Simulation summary

## BeO2Zn (space group Pna2_1)
vdW-DF3-opt2 results
formation energy: -2.24 eV/atom